Simulation summary

Q: What does hybrid DFT (HSE06) give for Rb3HSe2O8 (TRHSe) in C2/m?
A: The calculated minimum direct band gap is 5.95 eV and the calculated Eg^SOC is 5.95 eV.

Q: What does hybrid DFT (HSE06) give for Sr2Fe3Sb(PO4)6 in R3?
A: The calculated minimum direct band gap is 4.00 eV and the calculated Eg^SOC is 3.99 eV.